crystal, symmetry, system, method, remark, result, expt.
CdCl2, -, "2D form, two layers, turned 180°, Cl over Cd", HSE06@PBE, -, electron affinity 3.81 eV, -
MoSe2, -, "sheet, two layers, parallel, Se over Se", rev-vdW-DF2, -, electron affinity 4.13 eV, -
ordered In0.75Ga0.25Te0.25Se0.25S0.5, P3m1, 3 + 3 superlattice, LDA, doubtful: the gap is so narrow that the bands may be crossed or inverted, calculated VBM–CBM gap 0.04 eV, -
GeC, -, "2D form, two layers, parallel, C over C", PBEsol, -, IP 4.38 eV, -
NiCoFeMn, Pmmn, 1 + 1 superlattice, PBE, -, ΔE_f 0.06 eV atom⁻¹, -
Pt, Fm-3m, -, PBE, -, density 20.74 g/cm^3; average distance from each atom to its closest neighbor 2.806 angstrom; cell length a 3.968 angstrom; average distance between Pt and its 12 nearest neighbours 2.806 angstrom, "density 21.45 g/cm³ (native platinum), a = 3.916 Å (fcc, 293 K)"
V2WTiO8, P2, 1 + 1 superlattice, PBEsol, -, ΔE_f -2.51 eV atom⁻¹, -
SnSiCS, -, "2D form, two layers, parallel, Sn over S", HSE03, "doubtful: the run may have ended in a false, metastable or unconverged electronic or spin state", electron affinity 3.38 eV, -
LaYO3, P3m1, 1 + 1 superlattice, PBE, doubtful, hole eff. mass (directional harmonic avg.) 1.124 m₀, -
ordered Cd0.75Hg0.25S0.5Te0.5, P3m1, -, LDA, -, atomic volume 28.9 A^3/atom, -
SnNi, P63/mmc, -, PBEsol, -, ΔE_f -0.30 eV atom⁻¹, SnNi (phase not stated): formation enthalpy -62.7 kJ/mol (298 K)
V2MoHfO8, C222, 2 + 2 superlattice, PBEsol, -, average distance between Hf and its 6 nearest neighbours 2.051 angstrom, -